Simulation summary

[mBJ] ScGaAl2N4 (P2/m, monoclinic), at the lattice parameters of ScInAl2N4: calculated band gap = 2.42 eV
[PET-OMAD-S (machine-learned potential)] BaInGeH (P3m1, trigonal): lowest optical phonon at the zone centre (negative if imaginary) = 91.34 cm⁻¹
[DFT (PBEsol)] TaPt (Pmma): lowest optical phonon at the zone centre (negative if imaginary) = 68.03 cm⁻¹
[SOGGA] Pd3WSe5 (R3, rhombohedral): calculated band gap = 0.00 eV
[PET-OMat-S (machine-learned potential)] AuPt (P-6m2, hexagonal) (remark: without LO-TO splitting): highest zone-center phonon frequency = 124 cm-1
[SCAN+rVV10] CsKAuCl (R3m, rhombohedral): calculated band gap = 3.25 eV
[PET-OMat-S (machine-learned potential)] Zr2Cu3Si (R-3m, rhombohedral): lowest optical phonon at the zone centre (negative if imaginary) = 113.6 cm⁻¹
[hybrid DFT (HSE06)] HgZnS2 (P3m1, trigonal): calculated smallest direct gap = 1.252 eV